regular Si-Si bond with added 2 F near the interface of SiO2 on Si(001) (model 3), 1.6 Å into the Si from interface 1
functional: HSE06
remark: one site in one model; not checked against measurements
binding energy (positive if bound) relative to 2 separate atoms of interstitial F 8.1 Å into the Si (Fermi level at the VBM of Si): 2.58 eV
binding energy (positive if bound) relative to 2 separate atoms of interstitial F 8.1 Å into the Si (Fermi level at mid-gap of Si): 3.71 eV
binding energy (positive if bound) relative to 2 separate atoms of interstitial F 8.1 Å into the Si (Fermi level at the CBM of Si): 3.95 eV